Computed values

Formula; Case; Functional; Remark; Fermi level position above the GaN VBM where the stable charge state changes between +1 and 0 [eV]; Fermi level position above the GaN VBM where the stable charge state changes between 0 and -1 [eV]
N vacancy near the interface of SiO2 on the polar faces of GaN; SiO2/GaN interface 1, gallium-polar (0001) orientation of the GaN, 1.3 Å into the GaN; HSE06; "one site in one model; the defect moves or rebonds away from this site; includes a wider rearrangement of the stack; this method missed its lab check"; 2.79; 3.03